| Crystal | Space group | Method | Result |
|---|---|---|---|
| Y2Zr | No. 139 | DFT (r2SCAN) | unscreened plasma frequency 2.14 eV; rms band velocity at the Fermi level 2.32 ×10⁵ m/s; figure of merit ρ0λ 26.9 ×10⁻¹⁶ Ω m²; minimum plasma frequency 2.06 eV; maximum plasma frequency 2.18 eV; resistivity scaling figure of merit ρλ for the best axis 26.0 ×10⁻¹⁶ Ω m² |
| ZnGa6Al12 | No. 148 | DFT (r2SCAN) | 450 nm reflectance 88 %; 550 nm reflectance 88 %; 633 nm reflectance 87 %; 650 nm reflectance 87 % |